Computed values

DFT (r2SCAN) run on Ag2CuSiS4 in No. 82 finished: single-crystal elastic constant C11 = 88.0 GPa, single-crystal elastic constant C12 = 69.8 GPa, single-crystal elastic constant C13 = 61.7 GPa, single-crystal elastic constant C33 = 82.2 GPa, single-crystal elastic constant C44 = 21.0 GPa, single-crystal elastic constant C66 = 27.1 GPa
DFT (r2SCAN) run on CaIn2Ga intermetallic in No. 139 finished: magnitude of e²qQ/h at the Ga site = 13.9 MHz, Ga NQR frequency ν_NQR (highest line) = 6.93 MHz
r2SCAN+rVV10 run on Cs2Bi2PuS6 in C2/m finished: average electron effective mass = 39.00 mₑ
DFT (r2SCAN) run on Ca7RuN6 (calcium ruthenium nitride) in No. 60 finished: V_zz(Ru) = -4.25 ×10²¹ V/m², EFG asymmetry parameter η at the Ru site = 0.74, magnitude of e²qQ/h at the Ru site = 47.2 MHz, Ru NQR frequency ν_NQR (highest line) = 13.0 MHz
r2SCAN + SOC run on Ca2SnBr6 in R-3m finished: valence-band spin splitting = 0.00 meV, valence-band spin-splitting coefficient α = 0.00 eV Å, conduction band spin-splitting energy = 0.00 meV, conduction-band spin-splitting coefficient α = 0.00 eV Å
r2SCAN+rVV10 run on C7H8N4S in No. 4 finished: shear modulus μ = 5.9 GPa, elastic modulus (E) = 15.1 GPa, Poisson's ratio ν = 0.29, mass per unit volume = 1.52 g cm⁻³, bulk modulus B = 11.4 GPa, universal anisotropy index A^U = 3.3
DFT (r2SCAN) run on Pd5Ag2Sn in I4/mmm finished: shear modulus μ = 48.7 GPa, elastic modulus (E) = 132 GPa, Poisson's ratio ν = 0.35, mass per unit volume = 11.2 g cm⁻³, bulk modulus B = 150 GPa, universal anisotropy index A^U = 1.6
r2SCAN+rVV10 run on C24H12I4N2 in No. 2 finished: calculated minimum direct band gap with spin-orbit coupling = 1.29 eV
r2SCAN+rVV10 run on ScPu2Cl6 in C2/m finished: ΔE_f = -2.23 eV atom⁻¹
r2SCAN+U run on Rb2VF4 (rubidium vanadium fluoride) in No. 139 finished: ΔE_f = -3.03 eV atom⁻¹
DFT (r2SCAN) run on Ca2ZrPt4Ge3 (calcium zirconium platinum germanide) in No. 115 finished: colour parameter L* = 73, a* coordinate in CIELAB color space = 0.00, b* value = -2, chroma (C*_ab) = 2
DFT (r2SCAN) run on TiNi2Pt8 intermetallic in No. 12 finished: partial DOS of Ti 3d states at E_F per eV and Ti atom = 0.59, partial DOS of Ni 3d states at E_F per eV and Ni atom = 1.36, partial DOS of Pt 5d states at E_F per eV and Pt atom = 0.71